DFT results

When the recoil ejection of H from the surface of α-quartz SiO2(10-10) with 7.6 vicinal silanols per nm² (kick along the outward normal to the H atom, which has 1 H-O bond to the surface and is outermost, 1.31 nm² cell at 0 K, one trajectory after a recoil of 7.694 eV) is calculated with r2SCAN molecular dynamics, the restoring force on the hydrogen atom at t = 1.42 fs is 3.26 eV/Å, the restoring force on the hydrogen atom at t = 3 fs is 5.49 eV/Å, the restoring force on the hydrogen atom at t = 4.98 fs is 4.93 eV/Å, the restoring force on the hydrogen atom at t = 8.35 fs is 1.28 eV/Å and the restoring force on the hydrogen atom at t = 13.93 fs is 0.29 eV/Å.
We ran r2SCAN molecular dynamics on the recoil ejection of H from the surface of β-Si3N4(0001) with 6.0 Cl and 6.0 NH per nm² (H atom 1.01 Å below the topmost atom, with 1 H-N bond to the surface, 5.4 eV recoil along the outward surface normal, 1.50 nm² cell, 0 K, single trajectory) and found that its restoring force on the hydrogen atom at t = 1.81 fs is 5.17 eV/Å, its restoring force on the hydrogen atom at t = 4.44 fs is 3.67 eV/Å, its restoring force on the hydrogen atom at t = 10.61 fs is 0.41 eV/Å, its restoring force on the hydrogen atom at t = 20.3 fs is -0.14 eV/Å, its restoring force on the hydrogen atom at t = 28.58 fs is -0.11 eV/Å and its restoring force on the hydrogen atom at t = 36.31 fs is -0.03 eV/Å.
We ran r2SCAN molecular dynamics on the recoil ejection of H from the surface of Si(111):H (1 H per top Si) + 2.6 HF/nm² (H atom 1.44 Å below the topmost atom, with 1 H-Si bond to the surface, 3.88 eV recoil along the outward surface normal, 1.15 nm² cell, 0 K, single trajectory) and found that its restoring force on the hydrogen atom at t = 2.07 fs is 2.90 eV/Å, its restoring force on the hydrogen atom at t = 4.73 fs is 2.52 eV/Å, its restoring force on the hydrogen atom at t = 8.63 fs is 0.91 eV/Å and its restoring force on the hydrogen atom at t = 14.07 fs is 0.39 eV/Å.